Crystal	Symmetry	Case	Theory	Remark	Result
hafnium oxide	No. 29	Si atom occupying an O lattice site, lattice site of multiplicity 4 and Wyckoff letter a, bonded to 3 Hf and 1 O, bond lengths averaging 2.21 Å	DD-RSH-CAM	-	distance from the Si atom to its nearest neighbour, Hf (charge -2) 2.41 Å; displacement of the Si atom from the lattice site (charge -2) 0.79 Å
HZO	No. 65	Si atom occupying an O lattice site, site 4g, first coordination shell of 1 Hf and 2 Zr, d_avg = 2.10 Å	r²SCAN	this charge state isn't settled	distance from the Si atom to its nearest neighbour, Hf (charge -4) 2.48 Å; displacement of the Si atom from the lattice site (charge -4) 1.41 Å